{"formula": "ScMn8Ge4", "sg": "P6/mmm", "xc": "r2SCAN meta-GGA", "ρ_calc [g/cm³]": 6.95, "energy relative to the most stable decomposition products [meV per atom]": 148, "crystal binding energy relative to isolated atoms [eV atom⁻¹]": 3.63, "density of states at the Fermi level [per eV per atom]": 0.52}
{"formula": "NH4FeSe2", "sg": "C2/m", "xc": "r²SCAN+rVV10", "net magnetic moment μ [μ_B/atom]": 0.0}